tetragonal MgCoGa (I4mm, no. 107)
functional: r²SCAN+SOC
orbital moments (spins along [0 0.44 1], Co): 0.057 μB